DFT results

With DFT-PBEsol, we obtain for the (10-10) surface of Hf3Ir3GaGe2 (P-62m) (5.6 Å film) a surface energy per unit area of 2.67 J/m².

With DFT-r2SCAN, we obtain for the (0001) face of D019 Ti3Sn (P63/mmc, no. 194) (7.0 Å film) a surface energy per unit area of 1.76 J/m².